{"compound": "In2AlP3", "space_group": "Cmc21", "system": "(110) surface, 11.9 Å film", "method": "mBEEF", "CBM depth below vacuum [eV]": 3.75}
{"compound": "As3 B1 Ga2", "space_group": "I-4m2", "system": "(100) surface plane, film thickness 3.8 Å", "method": "DFT-PBEsol", "CBM depth below vacuum [eV]": 3.85}
{"compound": "barium fluorotitanate (BaTiF6)", "system": "slab model of the (11-20) surface, thickness ~7 Å, Br replacing the outermost F atoms", "method": "DFT-r2SCAN", "CBM depth below vacuum [eV]": 5.30}
{"compound": "Cd1 Sb1 Tl1", "space_group": "Pnma", "system": "(010) surface plane, film thickness 7.4 Å", "method": "vdW-DF-C09", "CBM depth below vacuum [eV]": 3.93}
{"compound": "digallium pentatelluride (Ga2Te5)", "space_group": "Cmc2_1", "system": "2D sheet, 2 ML", "method": "MVS", "remark": "doubtful", "CBM depth below vacuum [eV]": 3.96}
{"compound": "ordered InSe0.75S0.25", "space_group": "Pm", "system": "2D sheet, 2 ML", "method": "SCAN+rVV10", "remark": "doubtful", "CBM depth below vacuum [eV]": 4.47}
{"compound": "MgCuAs", "space_group": "P3m1", "system": "(11-20) surface, 6.2 Å film", "method": "r2SCAN+D3(BJ)-ATM", "CBM depth below vacuum [eV]": 4.11}
{"compound": "Au1 N1 Sr2", "space_group": "P2_1/m", "system": "(110) surface plane, film thickness 8.9 Å", "method": "DFT-PBEsol", "CBM depth below vacuum [eV]": 2.07}
{"compound": "Bi2 Cs2 Pd1", "space_group": "Cmcm", "system": "(010) surface plane, film thickness 15.1 Å", "method": "r2SCAN+D3(BJ)", "CBM depth below vacuum [eV]": 1.66}
{"compound": "lithium aluminum diselenide (LiAlSe2)", "space_group": "Pna2_1", "system": "(010) surface plane, film thickness 16.5 Å", "method": "DFT-r2SCAN", "CBM depth below vacuum [eV]": 2.91}
{"compound": "Pt1 Se4 Te1", "space_group": "P-1", "system": "2D sheet, 1 monolayer", "method": "r2SCAN+D3(BJ)", "CBM depth below vacuum [eV]": 4.53}
{"compound": "silver metaborate (AgBO2)", "space_group": "C2/c", "system": "(001) surface plane, film thickness 7.6 Å", "method": "DFT-PBEsol", "CBM depth below vacuum [eV]": 4.21}
{"compound": "stannic oxide (SnO2)", "system": "2D sheet", "method": "DFT-PBEsol", "CBM depth below vacuum [eV]": 5.57}
{"compound": "SrMn2F6", "space_group": "P-31m", "system": "(10-11) surface, 3.5 Å film", "method": "DFT-HSE06", "CBM depth below vacuum [eV]": 2.02}
{"compound": "Cd1 Cl1 O2 Sb1", "space_group": "P2_1/m", "system": "(010) surface plane, film thickness 10.0 Å", "method": "HISS+SOC", "CBM depth below vacuum [eV]": 2.69}
{"compound": "S3 Ta2", "space_group": "P2_1/m", "system": "(110) surface plane, film thickness 11.4 Å", "method": "GAM", "CBM depth below vacuum [eV]": 3.44}